DFT results

| crystal | system | theory | remark | vacuum-level difference ΔE_vac between the two sides (absolute value) [eV] |
|---|---|---|---|---|
| slab model of the antipolar orthorhombic Pbca ZrO2 (211) surface (free-standing, 5 cation layers) | indexed on a 10.1 × 5.3 × 5.1 Å cell, with 4 × (O replaced by NH) on each face per 91 Å² cell | PBEsol on r²SCAN+rVV10 geometries | not checked against measurements; sensitive to the arrangement of H | 0.00 |
| free-standing α-PbO2-type (Pbcn) GeO2(001) slab with 6 cation layers | indexed on a 4.3 × 5.3 × 4.8 Å cell, 2×1 cell, with 2 H2O taken up on each face per 46 Å² cell | PBEsol on r²SCAN+rVV10 geometries | not checked against measurements; sensitive to the arrangement of H | 0.00 |